At the DFT-r2SCAN level, interstitial O at the coincidence interface of Si-terminated CoSi2(111) with β-Si3N4(0001) (one impurity atom per 0.49 nm², near-coincidence match of 4:1 surface cells, in-plane rotation 0°, misfit accommodated by straining Si3N4 -1.2% and -1.2%) (remark: not checked against measurements; an idealized interface, with no sites tried inside the Si3N4; depends on the coverage, as the cell is narrow; the fracture surfaces are metastable; includes a transfer of charge that parted faces wouldn't have) shows an E_seg^FS, interstitial solute from bulk CoSi2 to the Si3N4 fracture surface (negative = bound) of -0.05 eV.